First-principles data

evGW0 gives AlBiO6Te (No. 149) a theoretical VBM–CBM gap of 4.78 eV.
HSE06 predicts that Al2MgO24Si10 (No. 1) has a theoretical VBM–CBM gap of 6.26 eV.